Simulation summary

PBEsol predicts that LiCa2NSe (P4/mmm) (remark: doubtful) has a mean electronic relative permittivity of 6.954 and a long-wavelength refractive index (mean over directions) of 2.637. PBEsol gives Ba2Zn3CdO6 (C2) (remark: doubtful) a mean electronic relative permittivity of 5.061 and a long-wavelength refractive index (mean over directions) of 2.250. r2SCAN+D3(BJ) gives Cs3RbN6Cl2 (P4) a mean electronic relative permittivity of 2.594, a long-wavelength refractive index (mean over directions) of 1.611 and a birefringence (extraordinary less ordinary index) of -0.095. HLE16 gives Cd2Zn2Se3Te (Pm) a mean electronic relative permittivity of 5.384 and a long-wavelength refractive index (mean over directions) of 2.320. r²SCAN gives Sr2Ca2SbBiO (I4mm) (remark: doubtful: two programs disagree under PBEsol) a mean electronic relative permittivity of 7.804 and a long-wavelength refractive index (mean over directions) of 2.794. r²SCAN predicts that Na2CdSnSeS3 (P1) has a mean electronic relative permittivity of 4.324 and a long-wavelength refractive index (mean over directions) of 2.079. r2SCAN+D3(BJ)-ATM gives RbCdYF6 (P312) (constrained to the RbCdBiF6 lattice) a mean electronic relative permittivity of 1.951, a long-wavelength refractive index (mean over directions) of 1.397 and a birefringence (extraordinary less ordinary index) of -0.065. PBEsol gives CdGa4P4Se (R3m) (-1% strain applied along the [0001] axis) (remark: doubtful) a mean electronic relative permittivity of 10.34 and a long-wavelength refractive index (mean over directions) of 3.216.